Simulation summary

Task: estimate the DFT (PBEsol) result for Mg on Si's site in 4H-SiC (space group P63mc) (4H polytype, quasi-cubic (k) Si site, charge -2).
Answer: interatomic separation r(Mg-C) for the 3 C atoms closest to Mg 2.06 Å, Mg–C stretching force constant for the 3 nearest C neighbors 7.6 eV/Å², Mg–C distance (4th nearest C atom) 2.09 Å and bond-stretching force constant k between Mg and its 4th closest C atom 6.7 eV/Å²